Computed values

rev-vdW-DF2 predicts that Re_W–V_Se complex in free-standing monolayer 2H-WSe₂ (remark: not checked against measurements) has a formation energy when neutral (from hcp Re, bcc W and solid Se) of 3.56 eV.

rev-vdW-DF2 gives C on Te's site in free-standing monolayer 2H-WTe2 (remark: such values missed their lab check) a transition level ε(0/1-) measured from the VBM of 0.87 eV, a transition level ε(0/1-) measured down from the CBM of 0.23 eV, a charge-state transition energy E(0/-1) on the absolute vacuum scale of -4.03 eV, a transition level ε(1-/2-) measured from the VBM of 1.54 eV, a transition level ε(1-/2-) measured down from the CBM of -0.44 eV and a charge-state transition energy E(-1/-2) on the absolute vacuum scale of -3.36 eV.

rev-vdW-DF2 gives the reaction Al(CH3)2Cl* + TiF4* → Al(CH3)2ClF* + TiF3* on Al-terminated Al3Ti(110) (remark: this method puts whole depositions too far uphill; an adsorbate has partly split) a ΔrE for separately adsorbed species of 0.27 eV.

rev-vdW-DF2 gives BCl₂* on Cu(111) (remark: this method missed its lab check) an E_f [HCl(g)/BH₃(g)/H₂(g) reference] of -1.98 eV.